First-principles data

SevenNet-0 (machine-learned potential) run on SrTa₂O₆ (strontium metatantalate) (space group P4/mmm, tetragonal), Nb_Ta defect, sublattice concentration 1/8 finished: substitution energy E_sub = 1.23 eV
optPBE-vdW run on UNCl (uranium nitride chloride) (space group P4/nmm, tetragonal) finished: largest local magnetic moment (spin contribution) = 1.959 μB
optPBE-vdW run on BaPtZn(112̄0) (space group P6₃/mmc, hexagonal), slab thickness = 6.6 Å finished: vacuum work function = 3.17 eV
DFT-PBEsol run on Y₃NiIn₃Sn₂(101̄0) (space group P6̄2m, hexagonal), slab thickness = 13.0 Å finished: density of states N(E) averaged over approximately EF ± 0.2 eV = 0.505 states/eV per atom
rev-vdW-DF2 run on BaSr₄Ca (space group P4/mmm, tetragonal) (remark: doubtful: it includes the strain energy of another functional's geometry) finished: E_f = 0.02 eV/atom
DFT-HSE06 run on Pb₈Mg₂Te₅SSe₄ (space group Amm2, orthorhombic) (remark: doubtful: the cell and its end members may not have kept one structure) finished: excess enthalpy over a mechanical mixture of I4mm Pb₄MgS₃Se₂ and I4mm Pb₄MgTe₃Se₂ = 19.03 meV/atom
DFT-HSE06 run on LaAuGaAl₂(100) (space group Imm2, orthorhombic), slab thickness = 8.6 Å finished: vacuum work function = 4.07 eV
DFT (LDA) run on Pt₂CuIn₄(112̄0) (space group R3̄m, rhombohedral), slab thickness = 4.3 Å finished: vacuum work function = 4.28 eV